First-principles data

GGA-PBEsol predicts that chemical (antisite) disorder in WSi$_2$ (I4/mmm) (LRO parameter 0.90, ordered = 1, random = 0) has a minimum W–W nearest-neighbor distance of 2.52 angstrom, a d$_{min}$(W–Si) of 2.39 angstrom and a minimum Si–Si nearest-neighbor distance of 2.33 angstrom.